{"formula": "BaSrRh4Ge4", "sg": "C2/m, #12", "xc": "DFT-r2SCAN", "average DOS within approximately ±0.4 eV of the Fermi level [states/eV per atom]": 0.308}
{"formula": "FeCo2 (0001)", "sg": "P-3m1, #164", "case": "12.1-Å-thick slab", "xc": "DFT-PBE", "remark": "doubtful: it includes the strain energy of another functional's geometry", "surface energy σ [J/m^2]": 2.22}
{"formula": "Si6GeCSn4", "sg": "Pm, #6", "case": "Al-on-Si substitution (AlSi) (site 2 of 6), 16.7% Al-doped", "xc": "DFT-PBEsol", "average DOS within approximately ±0.4 eV of the Fermi level [states/eV per atom]": 0.237}
{"formula": "MgZn4O5", "sg": "Cm", "xc": "DFT-PBEsol", "volume per atom [Å³ per atom]": 11.8}
{"formula": "InGaAl2P4", "sg": "Pm, #6", "case": "neutral In self-interstitial (In_{i}), supercell size: 32 atoms, reference: pure elements", "xc": "DFT-PBEsol", "formation enthalpy [eV]": 2.96}
{"formula": "wurtzite CdSe", "sg": "P63mc", "xc": "DFT-PBEsol", "cell parameter a [Å]": 4.296, "unit cell dimension c [Å]": 7.013, "crystal density [g/cm³]": 5.672, "average distance from each atom to its closest neighbor [Å]": 2.629, "minimum nearest-neighbour distance [Å]": 2.629, "experiment": "a = 4.309, c = 7.021 Å (hexagonal), density = 5.66 g/cm³"}
{"formula": "Hf2CuZnSi4", "sg": "P-4m2, #115", "case": "Cd-on-Zn substitution (CdZn), substitution level 1/4", "xc": "DFT-PBE", "average DOS within approximately ±0.4 eV of the Fermi level [states/eV per atom]": 0.174}
{"formula": "Ga3Al2PAs4", "sg": "R3m", "xc": "SevenNet-l3i5 (machine-learned potential)", "Hill shear modulus [GPa]": 31.91, "isotropic Young's modulus in the Voigt–Reuss–Hill (VRH) scheme [GPa]": 82.35, "elastic modulus C11 [GPa]": 113.3, "elastic modulus C12 [GPa]": 44.84, "elastic modulus C13 [GPa]": 37.10, "elastic modulus C33 [GPa]": 124.1}
{"formula": "cuprite cuprous oxide", "xc": "DFT-r2SCAN", "cell parameter a [Å]": 4.246, "experiment": "a = 4.28 Å (cuprite)"}
{"formula": "ordered In1.5Al0.5O3", "sg": "R3, #146", "case": "Cd-on-In substitution (CdIn) (site 3 of 3), substitution level 1/12", "xc": "optB88-vdW", "total spin moment per cell [μB]": 1, "largest on-site spin moment [μB]": 0.114}
{"formula": "ordered CdS0.5Se0.5", "sg": "P3m1, #156", "xc": "PET-OMAD-S+D3(BJ) (machine-learned potential)", "heat of formation [eV/atom]": -0.57}
{"formula": "potassium triselenide (K2Se3)", "sg": "Cmc2_1, #36", "case": "(1 1 0) surface plane, 12.0-Å-thick slab", "xc": "DFT-PBE", "conduction band minimum below the vacuum level [eV]": 3.22}